Computed values

Calculations on a Xe atom (no bond to the surface) of reacted XeF2 (split into Xe (with no bond to the surface) and 2 × F (on Si)) on Si(110), with one H on each top Si atom (coverage 0.80 per nm²) with PBEsol ΔSCF on r2SCAN+rVV10 geometries (remark: its lab check passed, but had no case like this; other products may be lower) yield a BE(Xe 3d5/2) relative to E$_{vac}$ of the surface prior to adsorption (single-line experimental calibration) of 675.03 eV.

Calculations on a Xe atom (bonded to Mo of the surface) of reacted XeF2 (split into Xe (on Mo) and 2 × F (on Mo)) on bare Mo(110) (coverage 0.89 per nm²) with RPBE ΔSCF on r2SCAN+rVV10 geometries (remark: its lab check passed, but had no case like this; other products may be lower) yield a Xe 3d5/2 core-electron binding energy (CEBE) from E$_F$ on a scale anchored to one measured line of 670.60 eV.

Calculations on a Xe atom (no bond to the surface) of reacted XeF2 (split into Xe (with no bond to the surface) and 2 × F (on Al)) on bare NiAl(110) (coverage 1.08 per nm²) with r2SCAN ΔSCF on r2SCAN+rVV10 geometries (remark: its lab check passed, but had no case like this; other products may be lower; the hole is probably overscreened in this small cell) yield a Xe 3d5/2 core-electron binding energy (CEBE) from E$_F$ on a scale anchored to one measured line of 670.30 eV.

With PBEsol ΔSCF on r2SCAN+rVV10 geometries, we obtain for a Xe atom (no bond to the surface) of reacted XeF2 (split into Xe (with no bond to the surface), F (with no bond to the surface) and F (on Al)) on AlN(0001) with its top Al layer fully capped by NH$_2$ and NH$_3$ in a 3:1 ratio (coverage 1.00 × 10¹⁴ cm⁻²) (remark: its lab check passed, but had no case like this; the slab has an unscreened polarization field; the slab's own field lowers the top's lines by roughly 0.55 eV against the substrate's; other products may be lower) a BE(Xe 3d5/2) relative to E$_{vac}$ of the surface prior to adsorption (single-line experimental calibration) of 674.65 eV.

Calculations on a Xe atom (bonded to Hf of the surface) of reacted XeF2 (split into Xe (on Hf) and 2 × F (on Hf)) on ($\bar{1}$11)-oriented monoclinic HfO$_2$ after surface hydroxylation (2.3 × 10¹⁴ terminal and 2.3 × 10¹⁴ bridging OH groups/cm²) (coverage 0.76 × 10¹⁴ cm⁻²) with HSE06 ΔSCF on r2SCAN+rVV10 geometries (remark: its lab check passed, but had no case like this; other products may be lower) yield a BE(Xe 3d5/2) relative to E$_{vac}$ of the surface prior to adsorption (single-line experimental calibration) of 675.66 eV.

With PBEsol ΔSCF on r2SCAN+rVV10 geometries, we obtain for a Xe atom (no bond to the surface) of reacted XeF2 (split into Xe (with no bond to the surface) and 2 × F (on Ti)) on TiN(111), with a full layer of O in the places of the next N, and H on one O in three (coverage 1.08 per nm²) (remark: its lab check passed, but had no case like this; an idealized termination; other products may be lower; the hole is probably overscreened in this small cell) a Xe 3d5/2 core-electron binding energy (CEBE) from E$_F$ on a scale anchored to one measured line of 671.32 eV.

With PBEsol ΔSCF on r2SCAN+rVV10 geometries, we obtain for a Xe atom (no bond to the surface) of reacted XeF2 (split into Xe (with no bond to the surface) and 2 × F (on Co)) on adsorbate-free Co (0001) facet (coverage 1.19 × 10¹⁴ cm⁻²) (remark: its lab check passed, but had no case like this; other products may be lower) a Xe 3d5/2 core-electron binding energy (CEBE) from E$_F$ on a scale anchored to one measured line of 669.90 eV.

Calculations on a Xe atom (in FXe; bonded to F, and to C of the surface) of reacted XeF2 (split into CH3FXe (with CH3 from the slab, with no bond to the surface) and F (on Si)) on α-cristobalite SiO$_2$(101) surface with 4.9 Si-CH$_3$ groups per nm² (coverage 0.61 × 10¹⁴ cm⁻²) with r2SCAN ΔSCF on r2SCAN+rVV10 geometries (remark: its lab check passed, but had no case like this; other products may be lower) yield a BE(Xe 3d5/2) relative to E$_{vac}$ of the surface prior to adsorption (single-line experimental calibration) of 676.76 eV.